Simulation summary

At the r2SCAN+rVV10, with faces that a learned potential relaxed and DFT didn't level, ZrGe in Pnma shows a nanoparticle formation energy ΔE_f at a size of 5 nm, using slab models relaxed only with a machine-learned interatomic potential of -0.655 eV atom⁻¹. At the r2SCAN+rVV10, with faces that a learned potential relaxed and DFT didn't level, Ag2Ba2Te3 in C2/m shows a nanoparticle formation energy ΔE_f at a size of 5 nm, using slab models relaxed only with a machine-learned interatomic potential of -1.113 eV atom⁻¹. At the r2SCAN, with faces that a learned potential relaxed and DFT didn't level, CuTiHf in P4/nmm shows a nanoparticle formation energy ΔE_f at a size of 5 nm, using slab models relaxed only with a machine-learned interatomic potential of 0.162 eV atom⁻¹. According to r2SCAN+rVV10, with faces that a learned potential relaxed and DFT didn't, InMgF5 in C2/c has a nanoparticle formation energy ΔE_f at a size of 5 nm, using slab models relaxed only with a machine-learned interatomic potential of -3.191 eV atom⁻¹. At the r2SCAN, with faces that a learned potential relaxed and DFT didn't level, Ti5Co2Zn4 in I4/mmm shows a nanoparticle formation energy ΔE_f at a size of 5 nm, using slab models relaxed only with a machine-learned interatomic potential of -0.062 eV atom⁻¹. At the r2SCAN, with faces that a learned potential relaxed and DFT didn't level, ZrSr6O8 in Fm-3m shows a nanoparticle formation energy ΔE_f at a size of 5 nm, using slab models relaxed only with a machine-learned interatomic potential of -3.043 eV atom⁻¹. According to r2SCAN+rVV10, with faces that a learned potential relaxed and DFT didn't, ScAl2Ge in I4/mmm has a nanoparticle formation energy ΔE_f at a size of 5 nm, using slab models relaxed only with a machine-learned interatomic potential of -0.271 eV atom⁻¹. According to r2SCAN+rVV10, with faces that a learned potential relaxed and DFT didn't, Al2Zn3Se6 in C2 has a nanoparticle formation energy ΔE_f at a size of 5 nm, using slab models relaxed only with a machine-learned interatomic potential of -0.782 eV atom⁻¹. At the r2SCAN+rVV10, with faces that a learned potential relaxed and DFT didn't level, Cr2VC2 in Cmcm shows a nanoparticle formation energy ΔE_f at a size of 5 nm, using slab models relaxed only with a machine-learned interatomic potential of 0.026 eV atom⁻¹. According to r2SCAN+rVV10, with faces that a learned potential relaxed and DFT didn't, TiGeTe4 in Cmc2_1 has a nanoparticle formation energy ΔE_f at a size of 5 nm, using slab models relaxed only with a machine-learned interatomic potential of -0.338 eV atom⁻¹. According to r2SCAN+rVV10, with faces that a learned potential relaxed and DFT didn't, CaZn7O8 in P3m1 has a nanoparticle formation energy ΔE_f at a size of 5 nm, using slab models relaxed only with a machine-learned interatomic potential of -1.704 eV atom⁻¹. At the r2SCAN, with faces that a learned potential relaxed and DFT didn't level, LaY2Co in Pnma shows a nanoparticle formation energy ΔE_f at a size of 5 nm, using slab models relaxed only with a machine-learned interatomic potential of 0.194 eV atom⁻¹. At the r2SCAN+rVV10, with faces that a learned potential relaxed and DFT didn't level, In4SbSe3 in I4/mmm (face: (0 0 1)) shows a nanoparticle formation energy ΔE_f at a size of 5 nm, using slab models relaxed only with a machine-learned interatomic potential of -0.388 eV atom⁻¹. According to r2SCAN+rVV10, with faces that a learned potential relaxed and DFT didn't, InSiS3 in P1 has a nanoparticle formation energy ΔE_f at a size of 5 nm, using slab models relaxed only with a machine-learned interatomic potential of -0.598 eV atom⁻¹. At the r2SCAN+rVV10, with faces that a learned potential relaxed and DFT didn't level, Sc7NiBr12 in R-3 shows a nanoparticle formation energy ΔE_f at a size of 5 nm, using slab models relaxed only with a machine-learned interatomic potential of -1.627 eV atom⁻¹. According to r2SCAN, with faces that a learned potential relaxed and DFT didn't, ordered In0.5GaAl0.5O3 in Pna2_1 has a nanoparticle formation energy ΔE_f at a size of 5 nm, using slab models relaxed only with a machine-learned interatomic potential of -2.166 eV atom⁻¹. According to r2SCAN+rVV10, with faces that a learned potential relaxed and DFT didn't, Al3Hf5 in P6_3/mcm has a nanoparticle formation energy ΔE_f at a size of 5 nm, using slab models relaxed only with a machine-learned interatomic potential of -0.013 eV atom⁻¹. According to r2SCAN, with faces that a learned potential relaxed and DFT didn't, Hf3Si2 in P4/mbm has a nanoparticle formation energy ΔE_f at a size of 5 nm, using slab models relaxed only with a machine-learned interatomic potential of -0.512 eV atom⁻¹. According to r2SCAN, with faces that a learned potential relaxed and DFT didn't, HfNi2Si in P6_3/mmc has a nanoparticle formation energy ΔE_f at a size of 5 nm, using slab models relaxed only with a machine-learned interatomic potential of -0.493 eV atom⁻¹. At the r2SCAN, with faces that a learned potential relaxed and DFT didn't level, La3B2N4 in Immm shows a nanoparticle formation energy ΔE_f at a size of 5 nm, using slab models relaxed only with a machine-learned interatomic potential of -1.347 eV atom⁻¹. According to r2SCAN, with faces that a learned potential relaxed and DFT didn't, Ti3Ba3O8 in C2/m has a nanoparticle formation energy ΔE_f at a size of 5 nm, using slab models relaxed only with a machine-learned interatomic potential of -3.117 eV atom⁻¹. At the r2SCAN, with faces that a learned potential relaxed and DFT didn't level, Na4SeO5 in P-1 shows a nanoparticle formation energy ΔE_f at a size of 5 nm, using slab models relaxed only with a machine-learned interatomic potential of -1.419 eV atom⁻¹. At the r2SCAN, with faces that a learned potential relaxed and DFT didn't level, orthorhombic AlDyO3 shows a nanoparticle formation energy ΔE_f at a size of 5 nm, using slab models relaxed only with a machine-learned interatomic potential of -3.529 eV atom⁻¹. According to r2SCAN, with faces that a learned potential relaxed and DFT didn't, Rh2BaSi9 in C2/c has a nanoparticle formation energy ΔE_f at a size of 5 nm, using slab models relaxed only with a machine-learned interatomic potential of -0.204 eV atom⁻¹.